TS(HfI4 + Si2H6 → Hf(SiH3)I3 + SiH3I, gas-phase silylation), singlet PES by ωB97X-D3(BJ) → MBO(Hf–H) for the longer additional inter-reactant bond 0.13, Hirshfeld fragment charge (first reactant) 0.01 e